gaseous BMe2(OSiH3), name: dimethyl(siloxy)borane; G0W0@ωB97X-D3(BJ)//ωB97X-D3(BJ) (remark: not checked against measurements); EB of occupied level 12 (numbered from the HOMO, degenerate levels grouped): 22.3 eV; EB of occupied level 13 (numbered from the HOMO, degenerate levels grouped): 23.0 eV; EB of occupied level 14 (numbered from the HOMO, degenerate levels grouped): 31.1 eV
gaseous Et2S, name: diethyl sulfide; G0W0@ωB97X-D3(BJ)//ωB97X-D3(BJ) (remark: not checked against measurements); EB of occupied level 12 (numbered from the HOMO, degenerate levels grouped): 20.9 eV; EB of occupied level 13 (numbered from the HOMO, degenerate levels grouped): 22.1 eV; EB of occupied level 14 (numbered from the HOMO, degenerate levels grouped): 24.4 eV; EB of occupied level 15 (numbered from the HOMO, degenerate levels grouped): 25.5 eV